DFT results

crystal & symmetry & system & theory & remark & result \\
\hline
wurtzite gallium mononitride & - & (Si$_{Ga}$ + Li$_{Ga}$) complex, most stable geometry for each charge state & DD-r²SCAN & not checked against measurements & relaxation volume (charge 0) -3.0 Å³; slope of the formation energy with tensile biaxial strain in the (001) plane (charge 0) 35 meV/%; slope of the formation energy with tensile strain under uniaxial stress along [100] (charge 0, minimum over orientations) 10 meV/%; slope of the formation energy with tensile strain under uniaxial stress along [100] (charge 0, maximum over orientations) 13 meV/% \\
α-quartz SiO2 & P3221 & N on O's site next to S on O's site, in its lowest form at each charge & r2SCAN & not checked against measurements & relaxation volume (charge 0) 20.5 Å³ \\
columbium & Im$\bar{3}$m & (V$_{Nb}$ + C$_{i}$) complex & r2SCAN & - & relaxation volume (216-site supercell) -2.5 Å³; distance from the defect atom to the nearest Nb atom 2.15 Å; distance from the C defect atom to the center of the vacant site 1.53 Å; Bader charge of the C defect atom -1.69 e \\
m-zirconium(IV) oxide & - & (C$_{O}$ + Al$_{Zr}$) complex, most stable geometry for each charge state & r2SCAN & not checked against measurements & relaxation volume (charge +3, Fermi level at the valence band top) 1.9 Å³; relaxation volume (charge +3, Fermi level at the conduction band bottom) 2.2 Å³; slope of the formation energy with tensile biaxial strain in the (001) plane (charge +3, Fermi level at the valence band top) -64 meV/%; slope of the formation energy with tensile strain under uniaxial stress along [100] (charge +3, Fermi level at the valence band top) 14 meV/% \\
ZrSiO4 & I41/amd & interstitial F, in the lowest form on its migration path & PBEsol & a rival form or path lies close; not checked against measurements & relaxation volume (charge +1, Fermi level at the valence band top) 7.6 Å³; relaxation volume (charge +1, Fermi level at the conduction band bottom) 11.8 Å³ \\
α-beryllium monoxide & - & (H$_{i}$ + Li$_{Be}$) complex, most stable geometry for each charge state & DD-r²SCAN & not checked against measurements & relaxation volume (charge 0) 6.7 Å³; slope of the formation energy with tensile biaxial strain in the (001) plane (charge 0) -186 meV/%; slope of the formation energy with tensile strain under uniaxial stress along [100] (charge 0, minimum over orientations) -74 meV/%; slope of the formation energy with tensile strain under uniaxial stress along [100] (charge 0, maximum over orientations) -68 meV/% \\
zincblende gallium monoarsenide & F$\bar{4}$3m & point defect Os$_{Ga}$, most stable geometry for each charge state & r2SCAN & - & relaxation volume (charge 0) -2.0 Å³; slope of the formation energy with tensile biaxial strain in the (001) plane (charge 0, minimum over orientations) -22 meV/%; slope of the formation energy with tensile biaxial strain in the (001) plane (charge 0, maximum over orientations) 26 meV/%; slope of the formation energy with tensile strain under uniaxial stress along [110] (charge 0, minimum over orientations) -40 meV/%; slope of the formation energy with tensile strain under uniaxial stress along [110] (charge 0, maximum over orientations) 18 meV/% \\
Al$_{2}$La & Fd$\bar{3}$m & (V$_{Al}$ + O$_{i}$) complex & r2SCAN & - & relaxation volume (192-site supercell) 3.7 Å³; distance from the defect atom to the nearest Al atom 1.79 Å; distance from the O defect atom to the center of the vacant site 1.78 Å; Bader charge of the O defect atom -1.53 e \\
sinoite (disilicon dinitride oxide) & - & (O$_{N}$ + B$_{Si}$) complex, most stable geometry for each charge state & HSE06 & not checked against measurements & relaxation volume (charge 0) -6.5 Å³; slope of the formation energy with tensile biaxial strain in the (001) plane (charge 0) 75 meV/%; slope of the formation energy with tensile strain under uniaxial stress along [100] (charge 0) 40 meV/% \\
RuTi & Pm$\bar{3}$m & V_Ru–F complex, F coordinated by 1 Ru and 4 Ti & r2SCAN & rough, from a coarse k-mesh & relaxation volume 0.6 Å³ \\
wurtzite zinc monoxide & - & (Na$_{Zn}$ + Na$_{Zn}$) complex, most stable geometry for each charge state & HSEsol & the pair may not be bound; not checked against measurements & relaxation volume (charge -2, Fermi level at the valence band top) 9.9 Å³; relaxation volume (charge -2, Fermi level at the conduction band bottom) 5.2 Å³; slope of the formation energy with tensile biaxial strain in the (001) plane (charge -2, Fermi level at the valence band top) -119 meV/%; slope of the formation energy with tensile strain under uniaxial stress along [100] (charge -2, Fermi level at the valence band top, minimum over orientations) -34 meV/%; slope of the formation energy with tensile strain under uniaxial stress along [100] (charge -2, Fermi level at the valence band top, maximum over orientations) -32 meV/% \\
β-carborundum & - & (V$_{Si}$ + O$_{C}$) complex, most stable geometry for each charge state & HSE06 & not checked against measurements & relaxation volume (charge -1, Fermi level at the valence band top) -0.5 Å³; relaxation volume (charge -1, Fermi level at the conduction band bottom) -0.1 Å³; slope of the formation energy with tensile biaxial strain in the (001) plane (charge -1, Fermi level at the valence band top, minimum over orientations) -24 meV/%; slope of the formation energy with tensile biaxial strain in the (001) plane (charge -1, Fermi level at the valence band top, maximum over orientations) 27 meV/%; slope of the formation energy with tensile strain under uniaxial stress along [110] (charge -1, Fermi level at the valence band top, minimum over orientations) -16 meV/%; slope of the formation energy with tensile strain under uniaxial stress along [110] (charge -1, Fermi level at the valence band top, maximum over orientations) 44 meV/% \\